First-principles data

When Ba6ScPbO2 (space group P4/mmm, #123) (P4/mmm chemical order, 33% hetero-pairs) is calculated with DFT (r2SCAN), the density of states within about 0.4 eV of the Fermi level is 1.020 states/eV per atom and the energy relative to the Fm-3m order is -14.72 meV/atom. We ran DFT (r2SCAN) on Y2Hf3ScRh6 (space group I4mm, #107) and found that its density of states within about 0.4 eV of the Fermi level is 0.635 states/eV per atom. We ran optB88-vdW on Y6As2P3Te (space group C2/m, #12) and found that its density of states within about 0.4 eV of the Fermi level is 0.206 states/eV per atom. We ran DFT (LDA) on CrMo2O8 (space group P-3m1, #164) (lattice fixed to that of WMo2O8) and found that its density of states within about 0.4 eV of the Fermi level is 0.299 states/eV per atom, its spin polarisation near the Fermi level is 99.01 % and its largest spin moment on one atom is 1.521 μB. We ran DFT (LDA) on UGa (space group Cmmm, #65) (Cmmm symmetry prior to relaxation) and found that its density of states within about 0.4 eV of the Fermi level is 2.001 states/eV per atom and its spin polarisation near the Fermi level is 2.00 %. When Cd2SnHg3Te6 (space group Cm) is calculated with DFT (r2SCAN), the density of states within about 0.4 eV of the Fermi level is 0.317 states/eV per atom. When Fe2TeSe6 (space group P4_2/mnm, #136) is calculated with DFT-PBEsol, the density of states within about 0.4 eV of the Fermi level is 0.801 states/eV per atom, the spin polarisation near the Fermi level is -13.42 % and the largest spin moment on one atom is 1.575 μB. When AgAuIn4 (space group P-6m2, #187) is calculated with HISS (remark: doubtful), the density of states within about 0.4 eV of the Fermi level is 0.265 states/eV per atom.